Simulation summary

At the transition-state theory on rev-vdW-DF2//r²SCAN+rVV10 level, the reaction O-H* + MoO2Cl2 → O-MoO2Cl* + HCl at a full inhibitor layer of phenol (bound by phenol + OH* → C6H5O* + H2O; 3.6 per nm²), less one molecule per cell, on a-Al2O3 with a surface OH coverage of 7.2 per nm² (1.11 nm² periodic slab, gas held at 10 Pa) (remark: not checked against measurements; one patch of a glass that a learned potential made; the slab has a lower form; with estimated vibrations) shows a common logarithm of the net per-site reaction rate in s⁻¹ at 250 °C, competition from other reactions ignored of -0.7, a common logarithm of the net per-site reaction rate in s⁻¹ at 400 °C, competition from other reactions ignored of -0.8 and a common logarithm of the net per-site reaction rate in s⁻¹ at 550 °C, competition from other reactions ignored of -0.8.

According to transition-state theory on r²SCAN+rVV10, the reaction O-H* + WCl5 → O-WCl4* + HCl at a full inhibitor layer of bis(dimethylamino)dimethylsilane (bound by SiMe2(NMe2)2 + H* → SiC4H12N* + C2H7N; 2.1 per nm²) on amorphous SiO2 with 4.1 OH per nm² (1.45 nm² cell, gas at 10 Pa) (remark: not checked against measurements; an unconfirmed saddle; one patch of a glass that a learned potential made; the slab has a lower form; with estimated vibrations) has a common logarithm of the net per-site reaction rate in s⁻¹ at 250 °C, competition from other reactions ignored of -1.1, a common logarithm of the net per-site reaction rate in s⁻¹ at 400 °C, competition from other reactions ignored of -0.9 and a common logarithm of the net per-site reaction rate in s⁻¹ at 550 °C, competition from other reactions ignored of -0.7.

At the transition-state theory on ωB97M-V//r²SCAN+rVV10 level, the reaction [C6H5N]H* + HfCp2Me2 → [C6H5N]Hf(C5H5)2Me* + CH4 (HfCp2Me2 = bis(cyclopentadienyl)dimethylhafnium) at a full inhibitor layer of aniline (bound by aniline + OH* → C6H6N* + H2O; 4.2 per nm²), less one molecule per cell, on a-HfO2 with a surface OH coverage of 6.7 per nm² (1.19 nm² periodic slab, gas held at 10 Pa) (remark: not checked against measurements; one patch of a glass that a learned potential made; with estimated vibrations) shows a common logarithm of the net per-site reaction rate in s⁻¹ at 150 °C, competition from other reactions ignored of -12.6, a common logarithm of the net per-site reaction rate in s⁻¹ at 250 °C, competition from other reactions ignored of -10.8 and a common logarithm of the net per-site reaction rate in s⁻¹ at 350 °C, competition from other reactions ignored of -9.5.

According to transition-state theory on r²SCAN+rVV10, the reaction MoO2Cl2 → MoO2Cl* + Cl* at a full inhibitor layer of benzotriazole (bound by benzotriazole → C6H4N3* + ½ H2; 5.0 per nm²) on bare TiN(100) surface (1.78 nm² periodic slab, gas held at 10 Pa) (remark: not checked against measurements; its electronic state is in doubt; the product can fall back, so it assumes a further step that takes 1 s; with estimated vibrations) has a common logarithm of the net per-site reaction rate in s⁻¹ at 250 °C, competition from other reactions ignored of -24.4, a common logarithm of the net per-site reaction rate in s⁻¹ at 400 °C, competition from other reactions ignored of -19.8 and a common logarithm of the net per-site reaction rate in s⁻¹ at 550 °C, competition from other reactions ignored of -18.6.

At the transition-state theory on r²SCAN+rVV10 level, the reaction CoCp(CO)2 → C7H4CoO2* + H* (by C-H scission; CoCp(CO)2 = dicarbonyl(cyclopentadienyl)cobalt) on W(110) (clean surface) (1.13 nm² periodic slab, gas held at 10 Pa) (remark: this method missed its lab check on sticking probabilities; assumes that the H is carried off; the adsorbed molecule has a nearly broken bond; with estimated vibrations) shows a common logarithm of the net per-site reaction rate in s⁻¹ at 150 °C, competition from other reactions ignored of 1.2, a common logarithm of the net per-site reaction rate in s⁻¹ at 250 °C, competition from other reactions ignored of 3.5, a common logarithm of the net per-site reaction rate in s⁻¹ at 350 °C, competition from other reactions ignored of 4.2 and a common logarithm of the net per-site reaction rate in s⁻¹ at 450 °C, competition from other reactions ignored of 4.2.

At the transition-state theory on rev-vdW-DF2//r²SCAN+rVV10 level, the reaction HfCp(NMe2)3 → C11H22HfN3* + H* (by C-H scission; HfCp(NMe2)3 = (cyclopentadienyl)tris(dimethylamido)hafnium) at a full inhibitor layer of C6H6 (bound by C6H6 → C6H6*; 2.5 per nm²), less one molecule per cell, on Ru(0001) (clean surface) (1.57 nm² periodic slab, gas held at 10 Pa) (remark: not checked against measurements; an unconfirmed saddle; assumes that the H is carried off; the inhibitors move aside, over an unknown barrier; with estimated vibrations) shows a common logarithm of the net per-site reaction rate in s⁻¹ at 150 °C, competition from other reactions ignored of 1.5, a common logarithm of the net per-site reaction rate in s⁻¹ at 250 °C, competition from other reactions ignored of -0.1 and a common logarithm of the net per-site reaction rate in s⁻¹ at 350 °C, competition from other reactions ignored of -1.2.

At the transition-state theory on r²SCAN+rVV10 level, the reaction Hf(NMe2)4 → HfC8H24N4* (in which the surface's N-Si bond parts; Hf(NMe2)4 = tetrakis(dimethylamido)hafnium) on a-Si3N4 with 4.3 NH2/nm² and 4.3 NH/nm² (1.16 nm² periodic slab, gas held at 10 Pa) (remark: this method missed its lab check on sticking probabilities; its edge-sharing tetrahedra may be unusually reactive; one patch of a glass that a learned potential made; other bonds change too; the adsorbed molecule has a nearly broken bond; the slab has a lower form; with estimated vibrations) shows a common logarithm of the net per-site reaction rate in s⁻¹ at 150 °C, competition from other reactions ignored of -8.4, a common logarithm of the net per-site reaction rate in s⁻¹ at 250 °C, competition from other reactions ignored of -8.1, a common logarithm of the net per-site reaction rate in s⁻¹ at 350 °C, competition from other reactions ignored of -7.8 and a common logarithm of the net per-site reaction rate in s⁻¹ at 450 °C, competition from other reactions ignored of -7.7.

According to transition-state theory on rev-vdW-DF2//r²SCAN+rVV10, the reaction O-H* + Hf(NMe2)4 → O-Hf(NMe2)3* + HNMe2 (Hf(NMe2)4 = tetrakis(dimethylamido)hafnium) at a full inhibitor layer of acetylacetone (enol) (bound by Hacac + OH* → C5H7O2* + H2O; 3.0 per nm²) on hydroxylated monoclinic ZrO2(-111) with 4.5 bridging OH nm⁻² (1.33 nm² periodic slab, gas held at 10 Pa) (remark: not checked against measurements; a higher saddle may lie on the way; an unconfirmed saddle; the separated products may be too high; with estimated vibrations) has a common logarithm of the net per-site reaction rate in s⁻¹ at 150 °C, competition from other reactions ignored of -38.7, a common logarithm of the net per-site reaction rate in s⁻¹ at 250 °C, competition from other reactions ignored of -32.7 and a common logarithm of the net per-site reaction rate in s⁻¹ at 350 °C, competition from other reactions ignored of -28.6.

According to transition-state theory on HSE06-D3(BJ)//r²SCAN+rVV10, the reaction O-H* + Hf(NMe2)4 → O-Hf(NMe2)3* + HNMe2 (Hf(NMe2)4 = tetrakis(dimethylamido)hafnium) at a full inhibitor layer of bis(dimethylamino)dimethylsilane (bound by SiMe2(NMe2)2 + H* → SiC4H12N* + C2H7N; 2.0 per nm²), less one molecule per cell, on a-TiO2 with a surface OH coverage of 4.1 per nm² (1.46 nm² periodic slab, gas held at 10 Pa) (remark: not checked against measurements; an unconfirmed saddle; one patch of a glass that a learned potential made; with estimated vibrations) has a common logarithm of the net per-site reaction rate in s⁻¹ at 150 °C, competition from other reactions ignored of 3.5, a common logarithm of the net per-site reaction rate in s⁻¹ at 250 °C, competition from other reactions ignored of 4.0 and a common logarithm of the net per-site reaction rate in s⁻¹ at 350 °C, competition from other reactions ignored of 3.2.

According to transition-state theory on r²SCAN+rVV10, the reaction O-H* + Ru(tmm)(CO)3 → O-Ru(CO)3(tmm·H)* (Ru(tmm)(CO)3 = tricarbonyl(trimethylenemethane)ruthenium) at a full inhibitor layer of butanethiol (bound by BuSH + OH* → C4H9S* + H2O; 5.6 per nm²), less one molecule per cell, on Cu native-oxide surrogate, Cu2O(100) with 5.6 bridging OH per square nanometer (1.43 nm² periodic slab, gas held at 10 Pa) (remark: not checked against measurements; from a constrained structure, not a true saddle; the final products' energy is unknown; with estimated vibrations) has a common logarithm of the net per-site reaction rate in s⁻¹ at 150 °C, competition from other reactions ignored of -47.2, a common logarithm of the net per-site reaction rate in s⁻¹ at 250 °C, competition from other reactions ignored of -38.3 and a common logarithm of the net per-site reaction rate in s⁻¹ at 350 °C, competition from other reactions ignored of -32.3.

At the transition-state theory on optB88-vdW//r²SCAN+rVV10 level, the reaction MoCl5 → MoCl4* + Cl* at a full inhibitor layer of acetylacetone (enol) (bound by Hacac + OH* → C5H7O2* + H2O; 2.8 per nm²), less one molecule per cell, on wz-CoO(0001) with 5.7 bridging OH nm⁻², as a model of the native oxide on cobalt (1.40 nm² periodic slab, gas held at 10 Pa) (remark: not checked against measurements; a product has no bond to the surface, and might desorb; a surface atom is drawn up, over an unknown barrier; its electronic state is in doubt; the product can fall back, so it assumes a further step that takes 1 s; this method nearly closes the oxide's gap; with estimated vibrations) shows a common logarithm of the net per-site reaction rate in s⁻¹ at 250 °C, competition from other reactions ignored of -8.4, a common logarithm of the net per-site reaction rate in s⁻¹ at 400 °C, competition from other reactions ignored of -6.4 and a common logarithm of the net per-site reaction rate in s⁻¹ at 550 °C, competition from other reactions ignored of -5.1.

At the transition-state theory on optB88-vdW//r²SCAN+rVV10 level, the reaction [C2H5S]* + HfCp(NMe2)3 → NMe2* + [C2H5S]Hf(C5H5)(NMe2)2 (HfCp(NMe2)3 = (cyclopentadienyl)tris(dimethylamido)hafnium) at a full inhibitor layer of ethanethiol (bound by EtSH → C2H5S* + ½ H2; 6.1 per nm²) on Cu(111) (clean surface) (1.48 nm² periodic slab, gas held at 10 Pa) (remark: not checked against measurements; a higher saddle may lie on the way; a surface atom is drawn up, over an unknown barrier; an inhibitor lifts off the surface, over an unknown barrier; an unconfirmed saddle; the separated products may be too high; with estimated vibrations) shows a common logarithm of the net per-site reaction rate in s⁻¹ at 150 °C, competition from other reactions ignored of -24.5, a common logarithm of the net per-site reaction rate in s⁻¹ at 250 °C, competition from other reactions ignored of -20.8 and a common logarithm of the net per-site reaction rate in s⁻¹ at 350 °C, competition from other reactions ignored of -18.4.

According to transition-state theory on r²SCAN+rVV10, the reaction [C5H14NSi]* + MoO2Cl2 → Cl* + [C5H14NSi]MoO2Cl* at a full inhibitor layer of (dimethylamino)trimethylsilane (bound by SiMe3(NMe2) → SiC5H14N* + ½ H2; 2.0 per nm²) on Co(0001) (clean surface) (1.47 nm² periodic slab, gas held at 10 Pa) (remark: not checked against measurements; an upper limit; other bonds change too; with estimated vibrations) has a common logarithm of the net per-site reaction rate in s⁻¹ at 250 °C, competition from other reactions ignored of 4.2, a common logarithm of the net per-site reaction rate in s⁻¹ at 400 °C, competition from other reactions ignored of 4.2 and a common logarithm of the net per-site reaction rate in s⁻¹ at 550 °C, competition from other reactions ignored of 4.1.

At the transition-state theory on optB88-vdW//r²SCAN+rVV10 level, the reaction MoCl5 → MoCl4* + Cl* at a full inhibitor layer of tris(dimethylamino)(methyl)silane (bound by SiMe(NMe2)3 → SiC5H15N2* + C2H6N*; 1.3 per nm²), less one molecule per cell, on Mo(110) (clean surface) (1.54 nm² periodic slab, gas held at 10 Pa) (remark: not checked against measurements; an upper limit; its electronic state is in doubt; other bonds change too; with estimated vibrations) shows a common logarithm of the net per-site reaction rate in s⁻¹ at 250 °C, competition from other reactions ignored of 4.1, a common logarithm of the net per-site reaction rate in s⁻¹ at 400 °C, competition from other reactions ignored of 4.1 and a common logarithm of the net per-site reaction rate in s⁻¹ at 550 °C, competition from other reactions ignored of 4.0.

According to transition-state theory on optB88-vdW//r²SCAN+rVV10, the reaction MoOCl4* + H2 → MoHOCl3* + HCl on amorphous Ta2O5 with 4.7 OH per nm², carrying the product of MoCl5 → MoCl4* + Cl* (with one of the surface's O pulled off it and onto the Mo in the product's settled form) (1.27 nm² cell, gas at 10 Pa) (remark: not checked against measurements; one patch of a glass that a learned potential made; the precursor's own reaction is doubtful; the reference surface relaxed to a lower form; the slab has a lower form) has a common logarithm of the net per-site reaction rate in s⁻¹ at 150 °C, competition from other reactions ignored of -11.3, a common logarithm of the net per-site reaction rate in s⁻¹ at 250 °C, competition from other reactions ignored of -8.6, a common logarithm of the net per-site reaction rate in s⁻¹ at 350 °C, competition from other reactions ignored of -6.9 and a common logarithm of the net per-site reaction rate in s⁻¹ at 450 °C, competition from other reactions ignored of -5.6.

According to transition-state theory on r²SCAN+rVV10, the reaction aniline → NHPh* + H* (by N-H scission, on the surface's metal atoms) on bare tetragonal W2N(001), of the β-Mo2N type (1.46 nm² cell, gas at 10 Pa) (remark: this method missed its lab check on sticking probabilities; assumes that the H is carried off; the slab has a lower form; with estimated vibrations) has a common logarithm of the net per-site reaction rate in s⁻¹ at 150 °C, competition from other reactions ignored of 3.0, a common logarithm of the net per-site reaction rate in s⁻¹ at 250 °C, competition from other reactions ignored of 4.2, a common logarithm of the net per-site reaction rate in s⁻¹ at 350 °C, competition from other reactions ignored of 4.3 and a common logarithm of the net per-site reaction rate in s⁻¹ at 450 °C, competition from other reactions ignored of 4.3.